Calculated properties

| formula | symmetry | system | theory | remark | result |
|---|---|---|---|---|---|
| MgSbTe2Br | C2/m, #12 | - | PET-OMAD-S (machine-learned potential) | - | G_VRH 13.83 GPa; polycrystalline Young's modulus (Hill) 34.22 GPa; isotropic Poisson ratio (VRH) 0.237; aggregate compressional wave velocity V_P 2.784 km s⁻¹; shear sound speed (polycrystalline) 1.634 km s⁻¹; Debye temperature from elastic constants 171.9 K |
| MgNb2S4 | Pnnm, #58 | - | PET-OMat-S (machine-learned potential) | - | G_VRH 53.22 GPa; polycrystalline Young's modulus (Hill) 131.5 GPa; isotropic Poisson ratio (VRH) 0.236; aggregate compressional wave velocity V_P 5.930 km s⁻¹; shear sound speed (polycrystalline) 3.487 km s⁻¹; Debye temperature from elastic constants 436.3 K |
| BiAlO3 | P2_1/m, #11 | - | r2SCAN | - | G_VRH 45.99 GPa; polycrystalline Young's modulus (Hill) 115.2 GPa; isotropic Poisson ratio (VRH) 0.253; aggregate compressional wave velocity V_P 4.396 km s⁻¹; shear sound speed (polycrystalline) 2.529 km s⁻¹ |
| Sc3Au2Zn2In2 | Cm | on the lattice of Sc3Au2Al2Zn2 | SevenNet-0 (machine-learned potential) | - | G_VRH 20.45 GPa; polycrystalline Young's modulus (Hill) 57.88 GPa; isotropic Poisson ratio (VRH) 0.415; aggregate compressional wave velocity V_P 3.964 km s⁻¹; shear sound speed (polycrystalline) 1.512 km s⁻¹; Debye temperature from elastic constants 193.6 K |
| AgIn6Sn | P4/mmm, #123 | - | PET-MAD-S 1.6 (machine-learned potential) | doubtful: it relaxed to a cell whose proportions differ from the given one's by over 8% | G_VRH 4.21 GPa; polycrystalline Young's modulus (Hill) 12.27 GPa; elastic stiffness coefficient c11 61.09 GPa; elastic stiffness coefficient c12 37.61 GPa; elastic stiffness coefficient c13 44.67 GPa; elastic stiffness coefficient c33 48.23 GPa |
| InAlPSb | P222_1, #17 | - | optPBE-vdW | - | G_VRH 28.24 GPa; polycrystalline Young's modulus (Hill) 71.81 GPa; isotropic Poisson ratio (VRH) 0.271; theoretical Vickers hardness (H_v, empirical model) 4.265 GPa; aggregate compressional wave velocity V_P 4.559 km s⁻¹ |
| HgMg3S3Te | R3m, #160 | lattice parameters set to HgCd3S3Te values | PBEsol | - | G_VRH 16.30 GPa; polycrystalline Young's modulus (Hill) 42.85 GPa; elastic stiffness coefficient c11 65.90 GPa; elastic stiffness coefficient c12 27.49 GPa; elastic stiffness coefficient c13 22.73 GPa; elastic stiffness coefficient c33 69.13 GPa |
| SrMg4Ge3 | P4/mmm, #123 | - | MACE-MPA-0 (machine-learned potential) | - | G_VRH 28.59 GPa; polycrystalline Young's modulus (Hill) 71.22 GPa; elastic stiffness coefficient c11 92.00 GPa; elastic stiffness coefficient c12 16.91 GPa; elastic stiffness coefficient c13 30.01 GPa; elastic stiffness coefficient c33 81.83 GPa |
| TiTa4Re5 | P4/mmm | - | PET-OMat-S (machine-learned potential) | - | G_VRH 129.4 GPa; polycrystalline Young's modulus (Hill) 333.6 GPa; elastic stiffness coefficient c11 457.9 GPa; elastic stiffness coefficient c12 167.6 GPa; elastic stiffness coefficient c13 165.9 GPa; elastic stiffness coefficient c33 458.9 GPa |
| Cu2TiSeTe2 | Cmc2_1, #36 | - | SevenNet-0 (machine-learned potential) | - | G_VRH 16.43 GPa; polycrystalline Young's modulus (Hill) 44.23 GPa; isotropic Poisson ratio (VRH) 0.346; aggregate compressional wave velocity V_P 3.316 km s⁻¹; shear sound speed (polycrystalline) 1.607 km s⁻¹; Debye temperature from elastic constants 191.4 K |
| RbTiBr3 | P6_3/mmc, #194 | - | PET-OMat-S (machine-learned potential) | - | G_VRH 5.25 GPa; polycrystalline Young's modulus (Hill) 14.03 GPa; elastic stiffness coefficient c11 23.95 GPa; elastic stiffness coefficient c12 9.25 GPa; elastic stiffness coefficient c13 7.96 GPa; elastic stiffness coefficient c33 31.27 GPa |
| PtAl5 | P-3m1, #164 | lattice parameters set to NiAl5 values | MACE-MPA-0 (machine-learned potential) | - | G_VRH 40.58 GPa; polycrystalline Young's modulus (Hill) 110.9 GPa; elastic stiffness coefficient c11 198.2 GPa; elastic stiffness coefficient c12 117.3 GPa; elastic stiffness coefficient c13 106.1 GPa; elastic stiffness coefficient c33 187.7 GPa |
| Pd2Fe2Co3 | R3m, #160 | - | SevenNet-0 (machine-learned potential) | - | G_VRH 39.93 GPa; polycrystalline Young's modulus (Hill) 110.7 GPa; elastic stiffness coefficient c11 260.2 GPa; elastic stiffness coefficient c12 152.4 GPa; elastic stiffness coefficient c13 92.72 GPa; elastic stiffness coefficient c33 264.1 GPa |
| CaMgZn2Se4 | P1, #1 | - | MACE-MPA-0 (machine-learned potential) | - | G_VRH 10.85 GPa; polycrystalline Young's modulus (Hill) 29.15 GPa; highest zone-center phonon frequency of the computed cell 269.0 cm-1; energy relative to the Amm2 ordering -8.087 meV/atom; isotropic Poisson ratio (VRH) 0.344; aggregate compressional wave velocity V_P 3.456 km s⁻¹ |
| HfZr2Mg3 | I4/mmm, #139 | - | PET-OMAD-S (machine-learned potential) | - | G_VRH 30.71 GPa; polycrystalline Young's modulus (Hill) 80.48 GPa; elastic stiffness coefficient c11 141.6 GPa; elastic stiffness coefficient c12 5.28 GPa; elastic stiffness coefficient c13 65.42 GPa; elastic stiffness coefficient c33 81.49 GPa |
| Zn2SbFe3O8 | R-3m, #166 | - | PET-OMat-S (machine-learned potential) | - | G_VRH 62.03 GPa; polycrystalline Young's modulus (Hill) 161.5 GPa; elastic stiffness coefficient c11 216.9 GPa; elastic stiffness coefficient c12 100.2 GPa; elastic stiffness coefficient c13 78.75 GPa; elastic stiffness coefficient c33 275.6 GPa |